When tetragonal ordered TiIn0.5Ga0.5 (P4/mmm, No. 123) is calculated with v2-sregTM, the density of states within about 0.4 eV of the Fermi level is 0.735 states/eV per atom.
We ran HSE06 on a neutral cobalt-on-germanium antisite in rhombohedral Co3Ga3Ge (R-3m, No. 166) (simulation box of 28 atoms) and found that its density of states within about 0.4 eV of the Fermi level is 0.223 states/eV per atom, its spin polarisation near the Fermi level is 25.39 %, its net spin moment of the cell is 13.46 μB and its largest spin moment on one atom is 2.165 μB.
We ran HSE06 on Li substituting for Fe in FeSi2 (P4/mmm) (1 in 8) and found that its density of states within about 0.4 eV of the Fermi level is 0.138 states/eV per atom.
We ran HSE06 on O substituting for N in Hf4ZnN2S (P-6m2) (1 in 8) and found that its density of states within about 0.4 eV of the Fermi level is 0.261 states/eV per atom.